Simulation summary

hexagonal La2O3, Al–Ge complex (Al_La–Ge_La), charge 0, spin 1/2, about C1 symmetry, nucleus: La with 7 O at 2.38 to 2.80 Å, 5.42 Å from the atom with the most spin | HSE06 hybrid DFT (remark: this charge is never the stable one; the isotropic part lacks core polarization) | ¹³⁹La isotropic hyperfine coupling constant 17.2 MHz | ¹³⁹La dipolar hyperfine term A_dip (A∥ = A_iso + 2A_dip) 2.39 MHz